Calculated properties

TiMo3 (Cmmm), (010) surface, 4.5 Å film by DFT-HSE06 (remark: doubtful: it includes the strain energy of another functional's geometry) -> surface energy per unit area 2.86 J m-2
Ti2CrRh (P4/mmm, tetragonal), neutral Vac_Cr, 32-atom cell, chemical potentials of the pure elements by r2SCAN-L (remark: doubtful: it includes the strain energy of another functional's geometry) -> defect formation energy 1.79 eV
ordered Hf0.5Zr0.5SSe (P2_1/m, monoclinic), neutral Vac_Hf, 24 atoms per supercell by TASK -> calculated largest gap near E_F 1.479 eV, calculated energy gap between occupied and unoccupied states 1.479 eV
ReWCr10 (P-1, triclinic) by PET-OMat-S (machine-learned potential) -> volume 12.3 Å3/atom
strontium orthostannate (P4_2/ncm, tetragonal), Mn_Sn, 1/4 substitution by DFT-PBEsol -> cell length a 5.602 angstrom, lattice parameter c 12.63 angstrom, average bond length at the dopant site (6 nearest neighbors) 1.910 angstrom, lattice volume change on a per-atom basis -4.246 %
W7MoN8 (P2), neutral Mo-on-W antisite (site 3 of 4), 32-atom cell, from the pure elements by r2SCAN+SOC (remark: doubtful: it includes the strain energy of another functional's geometry) -> defect formation energy -0.63 eV
Cu5Zn2Al, (100)-oriented film, ~7 Å thick ({110} of the parent tetragonal lattice), outermost Al replaced by In by DFT-PBEsol -> calculated electronic band gap 0.00 eV
Au3InAl (P2_1/m, monoclinic) by DFT-PBEsol (remark: without LO-TO splitting) -> highest-frequency Γ mode without LO–TO splitting 274 cm⁻¹
Ga6As5Sb (Pmm2), neutral Ga interstitial, 24-atom cell by DFT-r2SCAN -> calculated largest gap near E_F 0.257 eV, calculated energy gap between occupied and unoccupied states 0.000 eV
PtOF2 (Pca2_1, orthorhombic), 2D sheet, layer number N = 1 by r2SCAN+D3(BJ) -> heat of formation -1.05 eV per atom
Cd4Hg3SeTe6 (P1), neutral Te vacancy (site 3 of 6), 28-atom cell by GW (G₀W₀@HSE06) -> calculated largest gap near E_F 1.492 eV, calculated energy gap between occupied and unoccupied states 1.492 eV
In5AlP6 (C2, monoclinic), neutral P_i, 36 atoms per supercell by DFT (LDA) -> net magnetic moment of the simulation cell (spin only) 0.972 μB, largest atomic spin magnetic moment 0.489 μB
ordered Ge0.5Si0.5C (R3m, rhombohedral), neutral Vac_Ge, 28 atoms per supercell by r2SCAN+D3(BJ) -> net magnetic moment of the simulation cell (spin only) 2 μB, largest atomic spin magnetic moment 0.227 μB
FePtCo2Mn8 (Pm) by DFT-PBEsol (remark: doubtful) -> mean bond length at the Fe site for 12-fold coordination 2.478 angstrom, mean bond length at the Pt site for 12-fold coordination 2.530 angstrom
Sc4TiO4Se4 (C2/m), (001) surface, 16.2 Å film by DFT-HSE06 -> calculated electronic band gap 0.00 eV
Sc5SiS4 (I4/m) by MS-B86bl -> calculated electronic band gap 0.00 eV